{"formula": "Nb2Ru3Sn2", "sg": "R3m, no. 160", "case": "at a temperature of 600 K", "xc": "r2SCAN", "50% thermal conductivity accumulation frequency [cm^-1]": 71, "90% thermal conductivity accumulation frequency [cm^-1]": 173}
{"formula": "La2YInO6", "sg": "P2_1/c, no. 14", "xc": "r2SCAN", "mean onsite force constant of the lanthanum atoms [N/m]": 178, "mean onsite force constant of the yttrium atoms [N/m]": 265, "mean onsite force constant of the indium atoms [N/m]": 260, "mean onsite force constant of the oxygen atoms [N/m]": 140}
{"formula": "CaZn3F8", "sg": "Cm, no. 8", "xc": "r2SCAN", "remark": "signs depend on the cell's orientation", "ionic Pockels coefficient r33 [pm/V]": 2.06, "ionic Pockels coefficient r11 [pm/V]": -0.87, "ionic Pockels coefficient r53 [pm/V]": -0.59, "ionic Pockels coefficient r62 [pm/V]": 0.47, "ionic Pockels coefficient r31 [pm/V]": -0.51, "ionic Pockels coefficient r51 [pm/V]": 0.50}
{"formula": "Ba2NBr", "sg": "R-3m, no. 166", "xc": "r²SCAN + spin-orbit coupling", "remark": "The undoped crystal's own electrons and holes change the coefficient by 10 μV/K or more up to 10¹⁸ per cm³ at 900 K, and the second set's often at heavier doping and lower temperature too. Those values hang on the gap, and on giving electrons and holes the same relaxation time. r2SCAN usually makes a gap too narrow. HSE06 gives these bands a gap of 1.90 eV", "intrinsic Seebeck coefficient at 900 K [μV/K]": -559}
{"formula": "Sr2PdF6", "sg": "Cmce, no. 64", "case": "at a temperature of 300 K", "xc": "r2SCAN", "median phonon MFP for thermal transport [nm]": 37, "median group velocity of heat-carrying phonons [km s⁻¹]": 2.3, "median relaxation time of heat-carrying phonons [ps]": 13}
{"formula": "AgInGeS4", "sg": "I-4, no. 82", "xc": "r²SCAN+rVV10", "enthalpy of formation [eV per atom]": -0.49}
{"formula": "BaRuTeO6", "sg": "P312, no. 149", "case": "at a temperature of 600 K", "xc": "r2SCAN", "50% thermal conductivity accumulation frequency [cm^-1]": 62, "90% thermal conductivity accumulation frequency [cm^-1]": 215}
{"formula": "BaIn(BF4)F2", "sg": "P1", "xc": "r2SCAN", "remark": "without LO-TO splitting", "top zone-centre optical mode [cm^-1]": 1109}
{"formula": "2H-tungsten disulphide", "sg": "P6_3/mmc, no. 194", "xc": "r²SCAN+rVV10", "gravimetric heat capacity (T = 300 K) [kJ/(kg K)]": 0.255}
{"formula": "Na3Mn2SbO6", "sg": "C2/m, no. 12", "xc": "r²SCAN+U and HSE06", "band center of the strongest IR absorption [cm^-1]": 366, "band strength A of the most intense IR absorption [km/mol]": 951, "total infrared absorption intensity [km/mol]": 5744, "highest polar LO phonon frequency [cm^-1]": 628}
{"formula": "Ca4Bi2Te", "sg": "I-42d, no. 122", "case": "at a temperature of 300 K", "xc": "r²SCAN+rVV10", "phonon frequency below which 50% of the heat is carried for a grain size of 100 nm [cm^-1]": 39, "phonon frequency below which 90% of the heat is carried for a grain size of 100 nm [cm^-1]": 78}
{"formula": "Ca2BiF", "sg": "P2_1/c, no. 14", "xc": "r²SCAN and r²SCAN+rVV10", "static dielectric constant ε_0": 18.9}